Simulation summary

According to DD-RSH-CAM, a Re dopant on a Zn site in Zn4SeS3 (space group P-43m) (ordered alloy) has a d_min(Re–S), q = 0 of 2.42 Å, a Re displacement from the ideal lattice site, charge state 0 of 0.21 Å, a d_min(Re–S), q = -1 of 2.38 Å and a Re displacement from the ideal lattice site, charge state -1 of 0.53 Å.